{"compound": "orthorhombic C₃H₅CdNO₂S", "space_group": "P2₁2₁2₁", "method": "r²SCAN and r²SCAN+rVV10", "static dielectric constant": 8}
{"compound": "Ba2FeO4", "space_group": "P21/c", "system": "at 300 K", "method": "r²SCAN+U", "lattice thermal conductivity (a) [W/(m K)]": 1.2, "lattice thermal conductivity (b) [W/(m K)]": 1.2, "lattice thermal conductivity (c) [W/(m K)]": 1.2}
{"compound": "TeSO4", "space_group": "Ima2", "method": "r2SCAN", "calculated band gap [eV]": 3.5}
{"compound": "rhombohedral ZrCaN₂", "space_group": "R3̄m", "method": "r2SCAN", "strongest infrared line [cm-1]": 240, "strongest infrared line's intensity [km/mol]": 4272, "total infrared intensity [km/mol]": 8482, "highest polar longitudinal frequency [cm-1]": 613}
{"compound": "InSe2", "space_group": "C2/m", "method": "r²SCAN and r²SCAN+rVV10", "static dielectric constant": 14}
{"compound": "Th2SbN2", "space_group": "I4/mmm", "method": "r2SCAN", "states at Fermi level with spin-orbit coupling [per eV per atom]": 0.19}
{"compound": "orthorhombic ordered GeSe₀.₇₅S₀.₂₅", "space_group": "Pmn2₁", "method": "r²SCAN + spin-orbit coupling", "remark": "The undoped crystal's own electrons and holes change the coefficient by 10 μV/K or more up to 10¹⁸ per cm³ at 900 K, and the second set's often at heavier doping and lower temperature too. Those values hang on the gap, and on giving electrons and holes the same relaxation time. r2SCAN usually makes a gap too narrow. HSE06 gives these bands a gap of 1.11 eV", "undoped carriers of each sign (600 K) [per cm³]": 1.3e+16, "undoped carriers of each sign (900 K) [per cm³]": 5.7e+17}
{"compound": "Ag2Sc2TiS6", "space_group": "P-31m", "system": "at 300 K", "method": "r2SCAN", "frequency below which heat is carried in 100 nm grains (50%) [cm-1]": 147, "frequency below which heat is carried in 100 nm grains (90%) [cm-1]": 302}
{"compound": "monoclinic NiV₂O₁₀P₂", "space_group": "P2₁/c", "method": "r²SCAN+U", "rms displacement at 298 K (Ni, a) [Å]": 0.070, "rms displacement at 298 K (Ni, b) [Å]": 0.066, "rms displacement at 298 K (Ni, c) [Å]": 0.074, "rms displacement at 298 K (V, a) [Å]": 0.061, "rms displacement at 298 K (V, b) [Å]": 0.062, "rms displacement at 298 K (V, c) [Å]": 0.066}
{"compound": "melilite-type MgSr₂Si₂O₇", "system": "holes", "method": "HSE06 + spin-orbit coupling", "Seebeck coefficient at 600 K (doping 1e+18 per cm³) [μV/K]": 818, "Seebeck coefficient at 600 K (doping 1e+19 per cm³) [μV/K]": 620, "Seebeck coefficient at 600 K (doping 1e+20 per cm³) [μV/K]": 422, "Seebeck coefficient at 600 K (doping 1e+21 per cm³) [μV/K]": 223}
{"compound": "MgHfIrAl", "space_group": "F-43m", "method": "r2SCAN", "largest Pockels coefficient [pm/V]": 0.45, "largest n3r [pm/V]": 29.8, "largest n3r over the permittivity along the field [pm/V]": 0.90, "refractive index": 4.051}
{"compound": "monoclinic GaCa₂GeN", "space_group": "P2₁/m", "system": "holes", "method": "HSE06 + spin-orbit coupling", "Seebeck coefficient at 900 K (doping 1e+18 per cm³) [μV/K]": 177, "Seebeck coefficient at 900 K (doping 1e+19 per cm³) [μV/K]": 250, "Seebeck coefficient at 900 K (doping 1e+20 per cm³) [μV/K]": 177}
{"compound": "monoclinic VCr₂Se₄", "space_group": "C2/m", "system": "temp. 300 K", "method": "r2SCAN", "median free path (heat carriers) [nm]": 41, "median speed (heat carriers) [km/s]": 2.4, "median lifetime (heat carriers) [ps]": 16}
{"compound": "Ba6Y2W3O18", "space_group": "R-3m", "system": "electrons", "method": "r²SCAN + spin-orbit coupling", "Seebeck coefficient at 900 K (doping 1e+18 per cm³) [μV/K]": -768, "Seebeck coefficient at 900 K (doping 1e+19 per cm³) [μV/K]": -569, "Seebeck coefficient at 900 K (doping 1e+20 per cm³) [μV/K]": -370, "Seebeck coefficient at 900 K (doping 1e+21 per cm³) [μV/K]": -165}
{"compound": "rhombohedral AuCuF₆", "space_group": "R3̄", "method": "r2SCAN", "calculated band gap [eV]": 0.3}
{"compound": "orthorhombic HgTlCl₃", "space_group": "Pnma", "system": "holes", "method": "HSE06 + spin-orbit coupling", "Seebeck coefficient at 900 K (doping 1e+18 per cm³) [μV/K]": 727, "Seebeck coefficient at 900 K (doping 1e+19 per cm³) [μV/K]": 528, "Seebeck coefficient at 900 K (doping 1e+20 per cm³) [μV/K]": 331, "Seebeck coefficient at 900 K (doping 1e+21 per cm³) [μV/K]": 138}